formula; space group; functional; formation energy from the elements [eV atom⁻¹]
Ho2Hg; I4/mmm; rev-vdW-DF2; -0.34
Sr2GaTaO6; I4/m; r2SCAN; -3.05
Y3AlS6; Pnnm; r2SCAN; -2.11
InGa4As5; Imm2; r2SCAN+rVV10; -0.41